Calculated properties

* aqueous-phase germanium–oxygen bond cleavage by H3PO4 in germanium modeled as the GeH(GeH3)2–OH cluster, 3 additional explicit H₂O, etchant at 1 mol L⁻¹, associative reaction path: r²SCAN-D4/SMD//B3LYP-D4 (remark: this method missed its lab check; the change with temperature is unreliable; rough, as its top isn't a saddle) log10 k (Eyring, per bond, k in s⁻¹, 80 °C, 1 M etchant) 4.1, log10 k (Eyring, per bond, k in s⁻¹, 160 °C, 1 M etchant) 4.0
* NH3-assisted hydrolysis of the Si-Br bond of Si(SiH3)3-Br (cluster model of halogen-etched Si) in water, reactants plus 3 explicit H2O, etchant conc. 1 M, direct non-adduct route: PBE0-D3(BJ)/SMD//B3LYP-D4 (remark: this method missed its lab check; the change with temperature is unreliable; rough, as its top isn't a saddle) log10 k (Eyring, per bond, k in s⁻¹, 80 °C, 1 M etchant) 6.6
* the aqueous cleavage of the Ge-Si bond of GeH2(SiH3)-SiH3 (a cluster model of SiGe) by HF with HCl, 3 further explicit waters, etchant at 1 mol/L, its parts already together, direct path with no adduct: PBE0-D3(BJ)/SMD//B3LYP-D4 (remark: this method missed its lab check; the change with temperature is unreliable; ωB97M-V's barriers for Ge and SiGe are far above those from measured etch rates) log10 of the pseudo-first-order Eyring rate constant per bond in s⁻¹ at 80 °C and 1 mol/L preassociated etchant -13.5
* Si-H cleavage by NH2O⁻(aq) in SiH(SiH3)2-H (cluster model for Si), 3 additional explicit H₂O, etchant at 1 mol L⁻¹, associative reaction path: PBE0-D3(BJ)/SMD//B3LYP-D4 (remark: this method missed its lab check; the change with temperature is unreliable) log10 k (Eyring, per bond, k in s⁻¹, 80 °C, 1 M etchant) 1.0
* H3O⁺-mediated Si–N bond hydrolysis in Si(NH2)3–NHBH2 (SiBN cluster model) in aqueous solution, 3 additional explicit H₂O, etchant at 1 mol L⁻¹, associative reaction path: ωB97M-V/C-PCM//B3LYP-D4 (remark: this method missed its lab check; the change with temperature is unreliable; probably overstates the barrier, as another protonated group would leave first; ωB97M-V's Si-N barriers are far below those from measured etch rates) log10 k (Eyring, per bond, k in s⁻¹, 80 °C, 1 M etchant) -7.7, log10 k (Eyring, per bond, k in s⁻¹, 160 °C, 1 M etchant) -3.9
* the aqueous oxidation of the Si-Si bond of Si(SiH3)2(OH)-SiH3 (a cluster model of silicon) by HO2⁻, 1 further explicit water, etchant at 1 mol/L, multistep oxidation: ωB97M-V/C-PCM//B3LYP-D4 (remark: this method missed its lab check; the change with temperature is unreliable; with so few waters the separated reactants lie too high, so the etchant seems too reactive) log10 k (Eyring, per bond, k in s⁻¹, 80 °C, 1 M etchant) 9.6
* aqueous cleavage of the Si-O bond of Si(OH)-O at a bridgehead of the cage Si(OSiH2O)3SiH (a cluster model of SiO2) by HF2⁻, 3 additional explicit H₂O, etchant at 1 mol L⁻¹, associative reaction path: LC-ωPBE-D3(BJ)/SMD//B3LYP-D4 (remark: this method missed its lab check; the change with temperature is unreliable) log10 k (Eyring, per bond, k in s⁻¹, 80 °C, 1 M etchant) 3.5
* acidic hydrolysis of SiH(SiH3)2–Br (a cluster model for Si after halogen-based etching) at its Si–Br bond by H3O⁺ in water, 3 additional explicit H₂O, etchant at 1 mol L⁻¹, associative reaction path: PBE0-D3(BJ)/SMD//B3LYP-D4 (remark: this method missed its lab check; the change with temperature is unreliable; probably too high, as the hydronium must stay beside the bond) log10 k (Eyring, per bond, k in s⁻¹, 80 °C, 1 M etchant) 2.7, log10 k (Eyring, per bond, k in s⁻¹, 160 °C, 1 M etchant) 2.6